First-principles data

compound	symmetry	system	theory	remark	surface energy γ [J/m2]
(0001) Mg4PdZn2 surface	R-3m	d_slab = 14.4 Å	DFT-HSE06	doubtful: it includes the strain energy of another functional's geometry	0.75